Computed values

formula & space group & system & functional & remark & result & experimental value \\
\hline
In3GaTeSe3 & P3m1 & uniaxially strained by +1% along [11-20] & PBE0 & - & calculated direct gap Eg,dir 1.572 eV & - \\
NbW2Mo & P4mm & - & r2SCAN & - & electronic DOS in a window of about ±0.2 eV centered on the Fermi energy 0.415 states/eV per atom; ⟨vF⟩ 7.784 10⁵ m/s & - \\
Sr2HfSnO6 & P4/mmm & - & PBE & - & atomic volume 14.0 Å³ per atom & - \\
PtCoO2 & R-3m & pressurized to 1.5 GPa & PBEsol & - & atomic volume 10.0 Å³ per atom & - \\
ScInSe2Te & - & freestanding sheet, lattice fixed to that of ScAsSe2Te & LDA & doubtful & electron work function 5.51 eV & - \\
RuWO5 & I4mm & shear strain of +2.25% between the [100] and [001] directions & PBEsol & - & electronic DOS in a window of about ±0.2 eV centered on the Fermi energy 0.588 states/eV per atom; near-EF spin polarization -8.99 %; maximum local spin moment 0.406 Bohr magnetons; strain energy 0.307 meV atom⁻¹; shearing stress 0.284 GPa & - \\
Al3B4N7 & Cm & pressurized to 8 GPa & rVV10 & doubtful: the cell isn't fully relaxed & atomic volume 9.6 Å³ per atom & - \\
NaLiTi2O4 & C2/m & - & MACE-MPA-0 (machine-learned potential) & - & atomic volume 10.3 Å³ per atom & - \\
PtNi4Si10 & Immm & - & r2SCAN & - & atomic volume 13.6 Å³ per atom & - \\
Sr2NF (strontium nitride fluoride) & R-3m & - & PBE & - & E_form -1.86 eV per atom & - \\
HfTi2Nb2N5 & R-3m & -1.2% uniaxial strain along [11-20] & PBEsol & - & electronic DOS in a window of about ±0.2 eV centered on the Fermi energy 0.349 states/eV per atom; strain energy 2.019 meV atom⁻¹; applied uniaxial stress (σ > 0 for tension) -5.115 GPa & - \\
rutile nickel fluoride & P4_2/mnm & - & r2SCAN & - & K0 130 GPa & bulk modulus = 120.7 GPa (adiabatic) \\
In2Al2N3P & Pmm2 & +1.5% (001) biaxial strain & PET-OMAD-S (machine-learned potential) & - & atomic volume 15.0 Å³ per atom & - \\
Ge3Si3N8 & C2 & - & SevenNet-l3i5 (machine-learned potential) & - & lowest zone-center optical phonon frequency (negative if imaginary) 170.5 cm^-1 & - \\
Co3Au3Sn2 & P-6m2 & +3% biaxial strain in the (0001) plane, other dimensions held & PBEsol & doubtful & strain energy 21.39 meV atom⁻¹ & - \\
VAl5 & R-3c & - & PBE & - & length of lattice vector a 4.944 Å; c-axis lattice parameter 26.09 Å; density 3.352 g/cm^3; average nearest-neighbor distance ⟨dNN⟩ 2.708 Å; minimum first-shell coordination distance d_min of Al 2.705 Å; longest Al bond length in the first coordination shell 2.997 Å & - \\
V4NbN5 & R-3m & - & PBEsol & - & density 6.859 g/cm^3; average nearest-neighbor distance ⟨dNN⟩ 2.057 Å; length of lattice vector a 2.920 Å; c-axis lattice parameter 36.06 Å; avg. NN distance at the V site (6 neighbors) 2.046 Å & - \\
Mg2ZrTiO6 & P4/mmm & - & WC & - & calculated band gap 1.18 eV & - \\
W2MoSi6 & C2/m & uniaxially strained by +1.2% along [001] & PBE & doubtful & electronic DOS in a window of about ±0.2 eV centered on the Fermi energy 0.090 states/eV per atom & - \\
K2NiF4-type potassium tetrafluoromanganate(II) & - & - & PET-OMat-S (machine-learned potential) & - & atomic volume 17.3 Å³ per atom & - \\
PtRu5 & P-3m1 & - & MACE-MPA-0 (machine-learned potential) & without LO-TO splitting & highest optical phonon frequency at Γ 204 cm^-1 & - \\
RhCd2 & P4/mmm & - & WC & - & atomic volume 20.4 Å³ per atom & - \\
Ba2ZrTiO6 & P4/mmm & - & PBE & doubtful & harmonic average of the effective mass of holes over crystal directions 1.271 m0 & - \\
B2 ZrRu & Pm-3m & pressurized to 12 GPa & rSCAN & - & electronic DOS in a window of about ±0.2 eV centered on the Fermi energy 0.261 states/eV per atom; ⟨vF⟩ 7.229 10⁵ m/s; Drude plasma energy ħω_p averaged over directions 5.276 eV; product of resistivity and electron mean free path, averaged over directions 14.96 10⁻¹⁶ Ω m² & - \\